IrLaOSb in P4/nmm, #129
functional: PBEsol
incompressibility: 96 GPa

BaPdNiGa in R3m
functional: PBEsol
incompressibility: 61 GPa

Ca<sub>2</sub>LaNi in P4mm, #99
functional: MACE-MPA-0 (machine-learned potential)
incompressibility: 25 GPa

Ta<sub>3</sub>W in P4/mmm, #123
functional: EAM (force field)
incompressibility: 217 GPa

Cr<sub>2</sub>Ta<sub>5</sub>V in I4/mmm, #139
functional: HSE06
incompressibility: 212 GPa

HfN<sub>4</sub>TiZr<sub>2</sub> in P-6m2, #187
functional: PBEsol
incompressibility: 270 GPa

CaZrIr2Al in I-4m2
functional: MACE-MPA-0 (machine-learned potential)
incompressibility: 108 GPa

CaCdO<sub>4</sub>SnZn in Pm, #6
functional: MACE-MPA-0 (machine-learned potential)
remark: doubtful: the cell is unstable against strain in DFT
incompressibility: 67 GPa